Simulation summary

crystal & symmetry & system & theory & remark & result & experiment \\
\hline
Mo$_{2}$AlC & R3m, #160 & - & PBEsol & - & density of states within about 0.2 eV of the Fermi energy 0.532 states/eV per atom; mean Fermi velocity ⟨v$_{F}$⟩ 4.384 10⁵ m/s; Hill-averaged shear modulus G$_{H}$ 126.0 GPa; Hill-averaged Young's modulus 314.0 GPa; elastic stiffness coefficient c$_{11}$ 357.0 GPa; elastic stiffness coefficient c$_{12}$ 96.49 GPa & - \\
SrCaHgP$_{2}$ & Cmc2$_{1}$, #36 & - & MACE-MPA-0 (machine-learned potential) & without LO-TO splitting & ω$_{max}$(Γ) 268 cm^-1 & - \\
MgVO$_{3}$(1 1 0) & Cmcm, #63 & 18.6 Å thick film & r2SCAN & - & E$_{vac}$ − E$_{VBM}$ 4.47 eV & - \\
ZrRu$_{6}$P$_{4}$ & P$\bar{6}$m2, #187 & neutral P-on-Ru antisite defect (4-fold site), 33-atom simulation cell & r2SCAN & - & avg. 1NN radial relaxation around the defect (+ outward, − inward) 0.171 Å; maximum host-atom displacement 0.487 Å & - \\
SrIrIn2Ga2 & Pmma & neutral Ir interstitial, 24-atom cell & r2SCAN & - & density of states within about 0.4 eV of the Fermi energy 0.186 states/eV per atom & - \\
Ru$_{3}$Ni$_{2}$Al$_{5}$ & P2/m, #10 & - & PBEsol & - & calculated energy band gap 0.00 eV & - \\
Pd2Sn4Sb & R-3m & (10-11) surface, 7.7 Å film & SevenNet-0 (machine-learned potential) & - & surface formation energy 0.31 J m-2 & - \\
rock-salt CsCl & Fm$\bar{3}$m, #225 & - & PBEsol & - & static ε$_{r}$ 6.1 & CsCl (Pm-3m): static permittivity 7.2 (table mostly at 300 K) \\
Cs$_{2}$CuAuCl$_{6}$ & I4/mmm, #139 & F-on-Cl substitution (next to 1 Au), 1 out of 18 & PBEsol & - & ΔE$_{sub}$ -0.98 eV & - \\
BaRh$_{2}$In(11$\bar{2}$0) & R$\bar{3}$m, #166 & 4.6 Å thick film & r²SCAN+SOC & - & work function φ 3.66 eV & - \\
KAgSe & P4/nmm & (100) surface, 13.3 Å film & HSE06 & - & E$_{vac}$ − E$_{VBM}$ 4.08 eV & - \\
cubic InN & - & Ag-on-In substitution, 1 out of 16 & v2-sregTM & - & net spin magnetisation per cell 2.074 Bohr magnetons; max. atomic spin moment m$_{s}$ 0.367 Bohr magnetons & - \\
lead cobalt tungstate & C2/m, No. 12 & Fe$_{Co}$, on 1 of 4 sublattice sites & PBEsol+DMFT & not the ground state & largest long-lived d-shell local moment in the paramagnetic state 3.810 Bohr magnetons; largest instantaneous d-electron local moment 3.841 Bohr magnetons & - \\
SnGe$_{2}$Si$_{5}$ & P$\bar{4}$2m, #111 & - & mBEEF & - & calculated widest band gap in the vicinity of the Fermi level 0.610 eV; calculated energy separation between the highest filled and lowest empty states 0.610 eV & - \\
Mg$_{3}$YZn$_{3}$ & P6$_{3}$/m, #176 & neutral missing Y atom, 28-atom host supercell, chemical potentials taken from the elemental phases & r2SCAN & - & formation energy E$_{f}$ 2.28 eV & - \\
MnMoP$_{2}$ & P6$_{3}$/mmc, #194 & - & MACE-MPA-0 (machine-learned potential) & - & cell volume per atom 13.4 Å³/atom & - \\
Cd5HgSe4Te2 & Cm & neutral Te interstitial, 36-atom cell, from the pure elements & PET-OMat-S (machine-learned potential) & - & formation energy E$_{f}$ 1.63 eV & - \\
Ru$_{2}$Al$_{3}$ & I4/mmm, #139 & Cr-on-Ru substitution, 1 out of 10 & PBEsol & - & density of states within about 0.4 eV of the Fermi energy 0.305 states/eV per atom; spin polarization near E$_{F}$ -2.71 %; net spin magnetisation per cell 3.088 Bohr magnetons; max. atomic spin moment m$_{s}$ 2.614 Bohr magnetons & - \\
Y6NiSb2 & P-62m & Ta substituting for Y (11-fold site), 1 in 18 & PBEsol & doubtful & net spin magnetisation per cell 0.001 Bohr magnetons & - \\
Zn$_{8}$S$_{3}$Se$_{4}$Te & P3m1, #156 & In-on-Zn substitution (site 2 of 8), 1 out of 24 & r2SCAN & - & length of lattice vector a 3.989 Å; unit cell dimension c 26.27 Å; mean dopant–neighbour distance over the 4 closest atoms 2.714 Å; volumetric strain based on volume per atom 1.834 % & - \\
MgTiZn$_{2}$ & P4/mmm, #123 & - & HSEsol & - & density of states within about 0.4 eV of the Fermi energy 0.404 states/eV per atom & - \\
Cd$_{8}$Se$_{5}$Te$_{3}$ & Pm, #6 & - & HSE06 & - & calculated widest band gap in the vicinity of the Fermi level 1.151 eV; calculated energy separation between the highest filled and lowest empty states 1.151 eV & - \\
HfTiSe$_{4}$ & C2/m, #12 & 2D sheet, thickness of 2 layers & r²SCAN+D3(BJ) & - & mean nearest-neighbour distance 2.583 Å; thickness between the outermost atoms 9.258 Å; mean layer spacing 6.136 Å & - \\
Ta4Mo3Ir & Pmmm & - & PBEsol & doubtful: the average over energy may be far from the value at the Fermi level itself, and can even change the other way & density of states within about 0.4 eV of the Fermi energy 0.545 states/eV per atom & - \\
MnRhP(0 0 1) & Pnma, #62 & 3.5 Å thick film & PBEsol & - & net spin moment 1.34 μB per atom & - \\
Ca$_{5}$Mg$_{4}$Al & P4/mmm, #123 & neutral Ca-on-Al antisite defect, 40-atom simulation cell & PBEsol & - & density of states within about 0.4 eV of the Fermi energy 0.780 states/eV per atom & - \\
Co$_{2}$Pd$_{2}$Ni$_{5}$ & C2/m, #12 & - & PET-OMat-S (machine-learned potential) & - & E$_{form}$ 0.02 eV per atom & - \\
NiHgF6 & R-3 & Pt substituting for Ni, 1 in 4 & DD-RSH-CAM & - & calculated widest band gap in the vicinity of the Fermi level 3.825 eV; calculated energy separation between the highest filled and lowest empty states 3.825 eV & - \\
YSc5P6 & C2/m & - & PET-MAD-S 1.6 (machine-learned potential) & - & bulk modulus 94 GPa & - \\
MgTlO$_{6}$I(11$\bar{2}$0) & P312, #149 & 5.2 Å thick film & optPBE-vdW & - & calculated energy band gap 1.54 eV & - \\
Ga$_{5}$Sb$_{3}$Se$_{3}$ & Pmm2, #25 & - & HSE06 & - & Hill-averaged shear modulus G$_{H}$ 21.94 GPa; Hill-averaged Young's modulus 55.00 GPa; VRH Poisson's ratio 0.254; longitudinal acoustic velocity (polycrystalline average) 3.623 km/s; polycrystalline transverse sound velocity 2.081 km/s; θ$_{D}$ from the mean sound velocity 225.7 K & - \\
CaIrFeGe$_{2}$ & I$\bar{4}$m2, #119 & Ru-on-Fe substitution, 1 out of 5 & r²SCAN+rVV10 & - & density of states within about 0.4 eV of the Fermi energy 0.509 states/eV per atom; spin polarization near E$_{F}$ -12.54 %; net spin magnetisation per cell 9.951 Bohr magnetons; max. atomic spin moment m$_{s}$ 2.717 Bohr magnetons & - \\